First-principles data

Calculations on YNiAl [P-62m] with PBE yield an energy of formation of -0.6 eV per atom.

Calculations on ordered Ta$_{0.25}$Nb$_{0.75}$P [Pmm2] with MACE-MPA-0 (machine-learned potential) yield a shear modulus (Hill average) of 115.6 GPa, a Young's modulus (Hill average) of 292.1 GPa, a Poisson's ratio (Hill average) of 0.263, a longitudinal speed of sound in a polycrystal of 6.790 km/s, a transverse speed of sound in a polycrystal of 3.848 km/s and an elastic Debye temperature of 510.8 K.

With PBEsol+D3(BJ), we obtain for Al$_3$NSb$_2$ [P3m1] (under biaxial strain of -3.6% in the (0001) plane, other dimensions fixed) (remark: doubtful: it includes the strain energy of another functional's geometry) an energy relative to the unstrained cell of -21.70 meV/atom.

With PBE, we obtain for rutile tin dioxide a lattice constant a of 4.820 Å, a lattice constant c of 3.237 Å, a density of 6.654 g/cm³, a mean distance to the nearest neighbour of 2.087 Å, a shortest distance from O to its first shell of neighbours of 2.087 Å and a longest distance from O to its first shell of neighbours of 2.090 Å. As measured, it has a = 4.738, c = 3.188 Å (rutile, 299 K, X-ray diffraction) and a density of 7 g/cm³ (cassiterite, synthetic).

Calculations on ZnB4Sn [Pmmm] (at 4 GPa) with PET-MAD-S 1.6 (machine-learned potential) (remark: doubtful: it relaxed to a cell whose proportions differ from the given one's by over 8%) yield a volume of 11 Å³ per atom.

With MS2, we obtain for rutile-type zirconia [P4$_2$/mnm] ((001) plane strained biaxially by -1.5%) a theoretical band gap of 4.0 eV. Measurements on unstrained ZrO2 (phase not stated) find a band gap of 5.8 eV.

Calculations on InAuS$_3$ [C2/c] ((100) plane strained biaxially by +1.2%) with PBE yield a hole mass (harmonic mean over directions) of 1.632 m_e, an energy relative to the unstrained cell of 1.020 meV/atom and a mean in-plane stress, positive in tension of 0.582 GPa.

With r²SCAN, we obtain for IrRhPt$_6$ [P-6m2] ((0001) plane strained biaxially by -1.2%) a lattice constant a of 5.398 Å, a lattice constant c of 4.714 Å, a density of 20.46 g/cm³, a mean distance to the nearest neighbour of 2.686 Å, a shortest distance from Rh to its first shell of neighbours of 2.699 Å and a longest distance from Rh to its first shell of neighbours of 2.822 Å.

Calculations on PtCoB$_2$ [P2$_1$/m] with SCAN (remark: doubtful: it includes the strain energy of another functional's geometry) yield an energy of formation of -0.1 eV per atom.

Calculations on ScAgSe$_2$ [R3m] (same cell size and shape as ScAgS$_2$) with PBEsol (remark: doubtful: the gap is so narrow that the bands may be inverted) yield a hole mass (harmonic mean over directions) of 0.262 m_e.

With HSE06, we obtain for GaSc$_5$N$_6$ [Amm2] ((001) plane strained biaxially by -1.5%) a theoretical smallest direct gap of 2.662 eV.

With MACE-MPA-0 (machine-learned potential), we obtain for Au$_2$CuIn$_3$Sn$_6$ [Cm] (remark: without LO-TO splitting) a top optical phonon of 151 cm⁻¹.